At the r2SCAN + SOC level, monoclinic LaBaAs2S6 in P2_1/c shows a spin splitting ΔEVB of 0.00 meV, a spin-splitting parameter α of the valence band of 0.00 eV Å, a conduction-band spin splitting Δc of 0.00 meV and a spin-splitting parameter α of the conduction band of 0.00 eV Å.
According to r2SCAN + SOC, K2Nb3Cl9 in C2/m has a spin splitting ΔEVB of 0.00 meV, a spin-splitting parameter α of the valence band of 0.00 eV Å, a conduction-band spin splitting Δc of 0.00 meV and a spin-splitting parameter α of the conduction band of 0.00 eV Å.
At the r2SCAN + SOC level, tetragonal Zn2GeSiN4 in I-42m shows a spin splitting ΔEVB of 0.00 meV and a conduction-band spin splitting Δc of 0.00 meV.
According to r2SCAN + SOC, orthorhombic NH4Cl·NH3 in Pca2_1 has a spin splitting ΔEVB of 15 meV and a conduction-band spin splitting Δc of 0.00 meV.
At the r2SCAN + SOC level, monoclinic SiBCNH3Cl5 in P2_1/m shows a spin splitting ΔEVB of 0.00 meV, a spin-splitting parameter α of the valence band of 0.00 eV Å, a conduction-band spin splitting Δc of 0.00 meV and a spin-splitting parameter α of the conduction band of 0.00 eV Å.
At the r2SCAN + SOC level, CsAuH4 in C2/c shows a spin splitting ΔEVB of 0.00 meV, a spin-splitting parameter α of the valence band of 0.00 eV Å, a conduction-band spin splitting Δc of 0.00 meV and a spin-splitting parameter α of the conduction band of 0.00 eV Å.
At the r2SCAN + SOC level, K2TlNbO4 in Fmm2 shows a spin splitting ΔEVB of 0.00 meV and a conduction-band spin splitting Δc of 270 meV.
At the r2SCAN + SOC level, monoclinic SnCdAg2S4 in Pc shows a spin splitting ΔEVB of 0.00 meV, a spin-splitting parameter α of the valence band of 0.10 eV Å and a conduction-band spin splitting Δc of 0.00 meV.
According to r2SCAN + SOC, C14H18Br4GeN2 in C2/m has a spin splitting ΔEVB of 0.00 meV, a spin-splitting parameter α of the valence band of 0.00 eV Å, a conduction-band spin splitting Δc of 0.00 meV and a spin-splitting parameter α of the conduction band of 0.00 eV Å.
At the r2SCAN + SOC level, monoclinic MoLaO4Cl in P2_1/c shows a spin splitting ΔEVB of 0.00 meV, a spin-splitting parameter α of the valence band of 0.00 eV Å, a conduction-band spin splitting Δc of 0.00 meV and a spin-splitting parameter α of the conduction band of 0.00 eV Å.
According to r2SCAN + SOC, tetragonal RbICl4 in I4/mcm has a spin splitting ΔEVB of 0.00 meV, a spin-splitting parameter α of the valence band of 0.00 eV Å, a conduction-band spin splitting Δc of 0.00 meV and a spin-splitting parameter α of the conduction band of 0.00 eV Å.
At the r2SCAN + SOC level, monoclinic Ta3LaO9 in C2/m shows a spin splitting ΔEVB of 0.00 meV, a spin-splitting parameter α of the valence band of 0.00 eV Å, a conduction-band spin splitting Δc of 0.00 meV and a spin-splitting parameter α of the conduction band of 0.00 eV Å.
At the r2SCAN + SOC level, Ba2Ta2O7 in C2/m shows a spin splitting ΔEVB of 0.00 meV, a spin-splitting parameter α of the valence band of 0.00 eV Å, a conduction-band spin splitting Δc of 0.00 meV and a spin-splitting parameter α of the conduction band of 0.00 eV Å.
At the r2SCAN + SOC level, monoclinic In2Zn3F8 in C2/m shows a spin splitting ΔEVB of 0.00 meV, a spin-splitting parameter α of the valence band of 0.00 eV Å, a conduction-band spin splitting Δc of 0.00 meV and a spin-splitting parameter α of the conduction band of 0.00 eV Å.
According to r2SCAN + SOC, monoclinic C6H6O5S in P2_1/c has a spin splitting ΔEVB of 0.00 meV, a spin-splitting parameter α of the valence band of 0.00 eV Å, a conduction-band spin splitting Δc of 0.00 meV and a spin-splitting parameter α of the conduction band of 0.00 eV Å.
According to r2SCAN + SOC, triclinic C12H16O2 in P-1 has a spin splitting ΔEVB of 0.00 meV, a spin-splitting parameter α of the valence band of 0.00 eV Å, a conduction-band spin splitting Δc of 0.00 meV and a spin-splitting parameter α of the conduction band of 0.00 eV Å.